Compound & Symmetry & System & Theory & Remark & Surface energy σ [J/m²] \\
\hline
lead tin oxide PbSn$_3$O$_8$ & Immm, No. 71 & (031) surface & r2SCAN & may be polar & 1.4 \\
InCrCl6 & C2 & (111) surface & r2SCAN & - & 0.2 \\
Tb2SeS & R-3m & (10-14) surface & r2SCAN & - & 0.7 \\
VCr$_8$ intermetallic & I4/mmm, No. 139 & (310) surface & r2SCAN & - & 2.7 \\
hafnium nickel silicide Hf$_3$Ni$_2$Si$_3$ & Cmcm, No. 63 & (131) surface, nonmagnetic calculation & r2SCAN & - & 2.1 \\
ilmenite-type silver bismuthate & - & (0001) surface & r2SCAN & - & 0.3 \\
lanthanum lutetium selenide La$_2$LuSe$_3$ & P-3m1, No. 164 & (10-13) surface & r2SCAN & - & 0.7 \\
potassium tin selenide K$_2$SnSe$_3$ & P-1, No. 2 & (210) surface & r2SCAN+rVV10 & - & 0.2 \\
Tl2Se2S & Cmc21 & (021) surface & r2SCAN+rVV10 & - & 0.3 \\
lutetium hafnium oxide Lu$_4$Hf$_3$O$_{12}$ & P-1, No. 2 & (111) surface & r2SCAN & - & 1.1 \\
ScHf2NbCo8 & R3m & (0001) surface, no spin & PBEsol & - & 2.6 \\
ordered BaHf$_{0.5}$Ti$_{0.5}$O$_3$ & Fm-3m, No. 225 & (110) surface & r2SCAN & - & 1.3 \\